Calculated properties

orthorhombic Cr3GeC in Cmcm, orthorhombic | DFT-r2SCAN | modulus of elasticity in shear 95 GPa | Young's modulus of elasticity 232 GPa
tetragonal intermetallic MnCo in P4/mmm, tetragonal | DFT-PBEsol | modulus of elasticity in shear 166 GPa | Young's modulus of elasticity 402 GPa
spinel MnCr2S4 in Fd-3m | DFT-r2SCAN | modulus of elasticity in shear 37 GPa | Young's modulus of elasticity 97 GPa
tetragonal cadmium manganese telluride Cd4MnTe5 in I-4m2, tetragonal | r2SCAN+rVV10 | modulus of elasticity in shear 13 GPa | Young's modulus of elasticity 36 GPa
monoclinic magnesium iron oxide Mg4FeO5 in C2/m, monoclinic | r2SCAN+U | modulus of elasticity in shear 93 GPa | Young's modulus of elasticity 233 GPa
orthorhombic Ag3AsS4 in Pmn21, orthorhombic | r2SCAN+rVV10 | modulus of elasticity in shear 13 GPa | Young's modulus of elasticity 37 GPa
monoclinic nickel iridium telluride Ni3IrTe8 in C2/m, monoclinic | r2SCAN+rVV10 | modulus of elasticity in shear 28 GPa | Young's modulus of elasticity 71 GPa
Cs4SiS4 in P42/nmc | DFT-r2SCAN | modulus of elasticity in shear 6 GPa | Young's modulus of elasticity 17 GPa
Tl2HgSnSe4 in I-42m | r2SCAN+rVV10 | modulus of elasticity in shear 15 GPa | Young's modulus of elasticity 38 GPa
Fe3NiSi in R-3m | DFT-r2SCAN | modulus of elasticity in shear 54 GPa | Young's modulus of elasticity 148 GPa
monoclinic thallium molybdenum fluoride Tl2MoF5 in C2/c, monoclinic | r2SCAN+U | modulus of elasticity in shear 10 GPa | Young's modulus of elasticity 26 GPa
monoclinic nickel gallium germanide Ni2GaGe in P21/m, monoclinic | r2SCAN+rVV10 | modulus of elasticity in shear 60 GPa | Young's modulus of elasticity 159 GPa
rhombohedral CuGeAsTe in R3m, rhombohedral | r2SCAN+rVV10 | modulus of elasticity in shear 21 GPa | Young's modulus of elasticity 58 GPa
rhombohedral scandium titanium nitride ScTi3N4 in R-3m, rhombohedral | DFT-r2SCAN | modulus of elasticity in shear 197 GPa | Young's modulus of elasticity 476 GPa
orthorhombic ZnAlON in Pmn21, orthorhombic | DFT-r2SCAN | modulus of elasticity in shear 86 GPa | Young's modulus of elasticity 222 GPa
Hf2Mn3Ni in R-3m | DFT-r2SCAN | modulus of elasticity in shear 92 GPa | Young's modulus of elasticity 218 GPa
hexagonal intermetallic Zr2Fe3Al in P63/mmc, hexagonal | DFT-r2SCAN | modulus of elasticity in shear 81 GPa | Young's modulus of elasticity 201 GPa
triclinic InSiS3 in P1, triclinic | DFT-r2SCAN | modulus of elasticity in shear 14 GPa | Young's modulus of elasticity 35 GPa
tetragonal strontium gallium oxide Sr3Ga2O6 in I4/mmm, tetragonal | DFT-r2SCAN | modulus of elasticity in shear 61.3 GPa | Young's modulus of elasticity 158 GPa
trigonal HgPdSeO6 in P-31c, trigonal | r2SCAN+rVV10 | modulus of elasticity in shear 41 GPa | Young's modulus of elasticity 112 GPa
Cu4MnSe4 in C2/m | DFT-r2SCAN | modulus of elasticity in shear 21 GPa | Young's modulus of elasticity 56 GPa
tetragonal manganese boride Mn3B2 in P4/mbm, tetragonal | DFT-r2SCAN | modulus of elasticity in shear 173 GPa | Young's modulus of elasticity 421 GPa
hexagonal intermetallic CaPd5 in P6/mmm, hexagonal | DFT-r2SCAN | modulus of elasticity in shear 53 GPa | Young's modulus of elasticity 139 GPa
orthorhombic calcium cobalt phosphide CaCo5P3 in Cmcm, orthorhombic | DFT-r2SCAN | modulus of elasticity in shear 99 GPa | Young's modulus of elasticity 250 GPa